{"compound": "amorphous InGaZnO4 quenched at 270 K/ps", "system": "Ga atom (bonded to 4 O at 1.81 to 1.88 Å), pristine, quenched model 6", "method": "r2SCAN", "remark": "such values missed their lab check; a learned potential made the glass", "quadrupole coupling C_Q of ⁷¹Ga [MHz]": 14.4, "field-gradient asymmetry η": 0.68}